Calculated properties

Formula & Space group & Case & Method & Remark & Result \\
\hline
(101) surface of α-cristobalite SiO$_2$ with 4.9 Q³ silanols/nm² & - & band of the bend of CH bonded to two C and Ru (mixed with the C-C stretch of CH bonded to two C and Ru; wag of CH2 bonded to two C; the highest in wavenumber of 8 such; 2 modes per cell) at the reacting site after the step Ru(chd)(CO)3 → Ru(chd)(CO)2* + CO (chd = 1,3-cyclohexadiene), lateral cell size 1.6 nm² & rev-vdW-DF2 & such values missed their lab check in r2SCAN+rVV10; the product may have lower forms & intensity-weighted mean harmonic frequency 1381 1/cm \\
hexagonal La2O3 & P-3m1 & Hf on La's site next to N on O's site, charge -2, at a 4-fold site of O, C1 but nearly Cs symmetry, local vibrational mode: the highest of 2, mainly a stretch of Hf-N & r2SCAN & its lab check passed, but had no case like this & harmonic vibrational wavenumber 699 1/cm; harmonic wavenumber after ¹⁴N → ¹⁵N isotopic substitution at the defect N atom 683 1/cm \\
amorphous InGaZnO$_4$ surface carrying 6.9 × 10¹⁴ OH/cm² & - & band of the symmetric C-H stretch of CH2 bonded to C and O (3 modes per cell) at the reacting site after the step O-H* + Si(OEt)4 → O-Si(OEt)3* + EtOH, lateral cell size 1.2 nm² & r2SCAN+rVV10 & such values missed their lab check in r2SCAN+rVV10; one small patch, and a learned potential made the glass; the product may have lower forms & intensity-weighted mean harmonic frequency 3007 1/cm; band position with Morse anharmonic correction 2875 1/cm; harmonic vibrational frequency upon H-to-D isotopic substitution 2187 1/cm \\
clean Mo(110) surface & - & band of the bend of CH bonded to two C and three Mo (mixed with the bend of CH bonded to two C, Mo and Pt; the 3rd highest in wavenumber of 4 such; 2 modes per cell) at the reacting site after the step Pt(MeCp)Me3 → Pt(MeCp)Me2* + Me*, lateral cell size 1.1 nm² & PBEsol & such values missed their lab check in r2SCAN+rVV10; other bonds also changed, which the equation doesn't show; the product may have lower forms & intensity-weighted mean harmonic frequency 947 1/cm \\
hydroxyl-terminated monoclinic HfO$_2$(-111) with 2.3 terminal and 2.3 bridged OH per nm² & - & band of the bend of OH bonded to two Hf (mixed with the antisymmetric Hf-O stretch of O bonded to two Hf; the 4th highest in wavenumber of 4 such; one mode per cell) at the reacting site after the step O-H* + Hf(OMe)4 → O-Hf(OMe)3* + MeOH, lateral cell size 1.3 nm² & r2SCAN+rVV10 & such values missed their lab check in r2SCAN+rVV10; the product may have lower forms & ω$_{harm}$ 772 1/cm \\
hydroxylated α-Al2O3(0001), with 15.3 bridging OH per nm² & - & band of the bend of OH bonded to two Al and Ru (the lower in wavenumber of 2 such; one mode per cell) at the reacting site after the step Ru(chd)(CO)3 → Ru(chd)(CO)2* + CO (chd = 1,3-cyclohexadiene), 1.4 nm² cell & PBEsol & such values missed their lab check in r2SCAN+rVV10; the product may have lower forms & ω$_{harm}$ 825 1/cm \\
AlAs (aluminum arsenide) & - & O-Si pair ($\mathrm{O_{As}}$–$\mathrm{Si_{Al}}$), charge 0, C3v symmetry, local vibrational mode: the highest of 8, 2-fold degenerate & HSE06 at r2SCAN's lattice & - & harmonic frequency calculated in the 64-atom host supercell with one k-point 502 1/cm \\
H-terminated Si(100)-(2×1) (one H per dimer atom) & - & band of the C-H stretch of CH2 bonded to C and N (the 3rd highest in wavenumber of 4 such; one mode per cell) at the reacting site after the step Si-H* + Hf(NEt2)4 → Si-Hf(NEt2)3* + HNEt2, lateral cell size 1.2 nm² & r2SCAN+rVV10 & the product may have lower forms & ω$_{harm}$ 2864 1/cm; band position with Morse anharmonic correction 2725 1/cm; harmonic vibrational frequency upon H-to-D isotopic substitution 2089 1/cm \\
Ge (germanium) & - & C-F pair ($\mathrm{C_{Ge}}$–$\mathrm{F_{i}}$), at the measured lattice, charge +1, Cs symmetry, local vibrational mode: the 4th highest of 4 & r2SCAN & - & harmonic vibrational wavenumber 490 1/cm; harmonic LVM frequency (defect carbon as ¹³C instead of ¹²C) 472 1/cm \\
baddeleyite (zirconia) & - & Mg-N pair ($\mathrm{Mg_{Zr}}$–$\mathrm{N_{O}}$), charge 0, at a 3-fold site of O, C1 symmetry, local vibrational mode: the only one, mainly a stretch of O-N & PBEsol at r2SCAN's lattice & its lab check passed, but had no case like this & harmonic vibrational wavenumber 1067 1/cm \\
β-Si3N4(0001) with 6.0 NH2 and 6.0 NH per nm² & - & band of the bend of CH bonded to two C and Ru (the 4th highest in wavenumber of 4 such; 5 modes per cell) at the reacting site after the step N-H* + RuCp2 → N-Ru(C5H5)* + CpH, 1.5 nm² cell & r2SCAN+rVV10 & such values missed their lab check in r2SCAN+rVV10; the product may have lower forms & intensity-weighted mean harmonic frequency 856 1/cm; harmonic vibrational frequency upon H-to-D isotopic substitution 657 1/cm \\
GaN (gallium nitride) & - & Al-N pair ($\mathrm{Al_{Ga}}$–$\mathrm{N_{i}}$), charge +2, C1 symmetry, local vibrational mode: the 7th highest of 8, in a phonon gap & r2SCAN & its lab check passed, but had no case like this & harmonic vibrational wavenumber 400 1/cm; harmonic wavenumber after ¹⁴N → ¹⁵N isotopic substitution at the defect N atom 399 1/cm \\
wurtzite BeO & P63mc & B on Be's site next to B on Be's site, charge 0, C1 symmetry, local vibrational mode: the 2nd highest of 2, shared by the defect's B and B & r2SCAN & its lab check passed, but had no case like this; may lie within the host's longitudinal optical band & harmonic vibrational wavenumber 1102 1/cm; vibrational frequency in the harmonic approximation with boron-10 substituted for both of the defect's boron-11 atoms 1135 1/cm \\
(10-10) face of AlN whose topmost Al atoms each carry one NH$_2$ and whose topmost N atoms each carry one H & - & band of the rock of CH3 bonded to N (mixed with the antisymmetric N-C stretch of CH3 bonded to N; the 3rd highest in wavenumber of 3 such; 6 modes per cell) at the reacting site after the step N-H* + Hf(NMe2)4 → N-Hf(NMe2)3* + HNMe2, lateral cell size 0.9 nm² & PBEsol & the product may have lower forms & intensity-weighted mean harmonic frequency 1042 1/cm \\
HfSiO$_4$ (hafnium silicate) & I4$_1$/amd, no. 141 & La-N pair ($\mathrm{La_{Hf}}$–$\mathrm{N_{O}}$), charge 0, Cs symmetry, local vibrational mode: the only one, mainly a stretch of Si-N, in a phonon gap & r2SCAN & its lab check passed, but had no case like this & harmonic vibrational wavenumber 831 1/cm; harmonic wavenumber after ¹⁴N → ¹⁵N isotopic substitution at the defect N atom 810 1/cm; wavenumber ν̃ in the harmonic approximation (Si-30 replacing one Si-28 atom 1.76 Å away from the defect's N) 825 1/cm \\
bixbyite In2O3 & Ia-3 & N on O's site next to a vacancy of In, charge +2, C1 symmetry, further mode above the host's phonon bands: the 2nd highest of 4 calculated, largest on an O with 3 In as neighbours & r2SCAN & the defect has a further local mode, which wasn't calculated & harmonic vibrational wavenumber 673 1/cm \\
Ru(0001), with a quarter layer of O in hcp hollows (2×2) & - & band of the Ru-O stretch of O bonded to C and three Ru (2 modes per cell) at the reacting site after the step MeOH → OMe* + H* (MeOH dissociates at a bond to H), 1.0 nm² cell & rev-vdW-DF2 & such values missed their lab check in r2SCAN+rVV10; the product may have lower forms & intensity-weighted mean harmonic frequency 338 1/cm \\
beta-silicon carbide & - & C-vacancy pair ($\mathrm{C_{Si}}$–$\mathrm{Va_{Si}}$), 3C polytype, charge -1, Cs symmetry, local vibrational mode: the 2nd highest of 3, in a phonon gap & HSE06 at r2SCAN's lattice & its lab check passed, but had no case like this & harmonic vibrational wavenumber 717 1/cm \\
rutile germanium dioxide & P4$_2$/mnm, no. 136 & Al-H pair ($\mathrm{Al_{Ge}}$–$\mathrm{H_{i}}$), charge 0, C1 symmetry, local vibrational mode: the 3rd highest of 4, a bend or wag of H across its bond to O & PBEsol at r2SCAN's lattice & may lie within the host's longitudinal optical band & harmonic vibrational wavenumber 882 1/cm \\
ZnO (zinc oxide) & - & Li-Li pair ($\mathrm{Li_{Zn}}$–$\mathrm{Li_{i}}$), charge 0, Cs symmetry, local vibrational mode: the 3rd highest of 8, mostly of atoms other than the defect's Li and Li & PBEsol at r2SCAN's lattice & its lab check passed, but had no case like this; the structure may be metastable in r2SCAN; may lie within the host's longitudinal optical band & harmonic vibrational wavenumber 569 1/cm \\
clean Rh(111) surface & - & band of the umbrella of CH3 bonded to Al and Rh (one mode per cell) at the reacting site after the step AlMe3 → AlMe2* + Me*, lateral cell size 1.0 nm² & r2SCAN+rVV10 & such values missed their lab check in r2SCAN+rVV10; the product may have lower forms & ω$_{harm}$ 1203 1/cm; harmonic vibrational frequency upon H-to-D isotopic substitution 912 1/cm \\
clean β-Ga$_2$O$_3$(010) slab & - & band of the Hf-O stretch of O bonded to Ga and Hf (mixed with the Ga-O stretch of O bonded to Ga and Hf; one mode per cell) at the reacting site after the step HfCl4 → HfCl3* + Cl*, lateral cell size 1.4 nm² & rev-vdW-DF2 & such values missed their lab check in r2SCAN+rVV10; other bonds also changed, which the equation doesn't show; the product may have lower forms & ω$_{harm}$ 882 1/cm \\
(2×1)-reconstructed Si$_{0.5}$Ge$_{0.5}$(100) surface with each dimer atom capped by a single H & - & band of the antisymmetric deformation of CH3 bonded to N (the higher in wavenumber of 2 such; 3 modes per cell) at the reacting site after the step Si-H* + Hf(NEtMe)4 → Si-Hf(NEtMe)3* + HNEtMe, lateral cell size 1.2 nm² & r2SCAN+rVV10 & one random arrangement of the alloy; the product may have lower forms & intensity-weighted mean harmonic frequency 1497 1/cm; harmonic vibrational frequency upon H-to-D isotopic substitution 1072 1/cm \\
zircon-type ZrSiO$_4$ & - & Y-H pair ($\mathrm{Y_{Zr}}$–$\mathrm{H_{i}}$), charge 0, C1 symmetry, local vibrational mode: the 2nd highest of 4, a bend or wag of H across its bond to O & RPBE at r2SCAN's lattice & the structure may be metastable in r2SCAN & harmonic vibrational wavenumber 1240 1/cm \\
clean W(110) surface & - & band of the bend of CH bonded to two C and three W (mixed with the C-C stretch of CH bonded to two C and two W; bend of CH bonded to two C and W; the 2nd highest in wavenumber of 3 such; one mode per cell) at the reacting site after the step RuCp2 → Ru(C5H5)* + C5H5*, lateral cell size 1.1 nm² & rev-vdW-DF2 & such values missed their lab check in r2SCAN+rVV10; the product may have lower forms & ω$_{harm}$ 889 1/cm \\
clean Ir(111) surface & - & band of the antisymmetric Ir-N stretch of NH2 bonded to two Ir (2 modes per cell) at the reacting site after the step N2H4 → NH2* + NH2* (N2H4 dissociates at its N-N bond), lateral cell size 1.0 nm² & r2SCAN+rVV10 & such values missed their lab check in r2SCAN+rVV10; the product may have lower forms & intensity-weighted mean harmonic frequency 392 1/cm; harmonic vibrational frequency upon H-to-D isotopic substitution 360 1/cm \\